Calculated properties

CsPbIClBr [Pmmm] | DFT (PBE) | formation energy from the elements: -1.3 eV/atom
HfZr4VN6 [Pm] | MACE-MPA-0 (machine-learned potential) | formation energy from the elements: -1.6 eV/atom